| compound | symmetry | theory | r2SCAN resistivity of a square wire of width 8 nm at 300 K [μΩ-cm] |
|---|---|---|---|
| Al3BeY | #107 | DFT (r2SCAN) | 54.1 |
| Be2NiCo | #225 | DFT (r2SCAN) | 13.6 |
| Li2PdPtH2 | P4/mmm | DFT (r2SCAN) | 5.2 |
| ZrSiTe | #129 | DFT (r2SCAN) | 34.9 |